{"formula": "CuFe", "sg": "R-3m, rhombohedral", "xc": "DFT-PBEsol", "calculated density [g/cm³]": 8.873, "average distance from each atom to its closest neighbor [angstrom]": 2.473, "cell length a [angstrom]": 2.473, "cell length c [angstrom]": 12.65, "average Cu-site bond length (12 nearest neighbors) [angstrom]": 2.510}